Calculated properties

Q: What does r²SCAN+D3(BJ) give for ordered VWS3.5Te0.5 [P3m1] (fixed Nb2W2S7Te cell)?
A: The electronic DOS in a window of about ±0.4 eV centered on the Fermi energy is 0.190 states/eV per atom, the spin polarisation in the vicinity of the Fermi level is -24.81 % and the maximum local spin moment is 1.105 Bohr magnetons.

Q: What does HSE06 give for Ag2MnSb2Se6 [C2/m] (fixed Ag2Sb2MnS6 cell)?
A: The electronic DOS in a window of about ±0.4 eV centered on the Fermi energy is 0.233 states/eV per atom, the spin polarisation in the vicinity of the Fermi level is 20.48 % and the maximum local spin moment is 4.456 Bohr magnetons.

Q: What does HSE06 give for Cu3Mo13 [Amm2]?
A: The electronic DOS in a window of about ±0.4 eV centered on the Fermi energy is 0.576 states/eV per atom.

Q: What does r²SCAN-L give for Au3GeS4 [Pmn21]?
A: The electronic DOS in a window of about ±0.4 eV centered on the Fermi energy is 0.493 states/eV per atom.